When Ca on the Y site adjacent to Hf on the Y site (Ca_Y–Hf_Y) in cubic Y2O3 (charge -1, spin 1/2, on the Y site with 6 O at a mean 2.28 Å and the Y site with 6 O at a mean 2.28 Å, about C1 symmetry, nucleus: Y with 6 O at 2.24 to 2.39 Å, 3.8 Å from the atom with the most spin) is calculated with r²SCAN on HSE06 geometries (remark: hardly checked against measurements for such a metal; the orbital term is left out, and may be large; the isotropic part lacks core polarization), the ⁸⁹Y isotropic hyperfine coupling constant is -18.9 MHz and the ⁸⁹Y dipolar hyperfine coupling constant T (A∥ = A_iso + 2T) is -2.77 MHz.